DFT results

Crystal, Space group, Theory, Electronic band gap at the r2SCAN+SOC level [eV]
Ag1 Sc5 Te8, F-43m, r2SCAN + spin-orbit coupling, 0.79
Cd3 Cl8 Cs2, C2/m, r2SCAN + spin-orbit coupling, 4.32
Sr2P2Se6, P21/c, r2SCAN + spin-orbit coupling, 2.57
Na2 O6 Os1 Rb2, C2/m, r2SCAN + spin-orbit coupling, 1.56
Sc2(SeO3)3 (scandium selenite), P6_3/m, r2SCAN + spin-orbit coupling, 4.48
α-pearl ash, -, r2SCAN + spin-orbit coupling, 4.08
Cu3 S1 Se3 Ta1, R3m, r2SCAN + spin-orbit coupling, 1.79
C16H12Cl2N2S3, C2/c, r2SCAN + spin-orbit coupling, 2.99